When Co₈Fe₇Sb in Pm-3m, no. 221 (pair: Fe Sb) is calculated with a learned potential, in random cells that it relaxed and DFT didn't, the ordering energy from a machine-learning potential, with cells relaxed by the potential rather than by DFT is 3 meV per atom.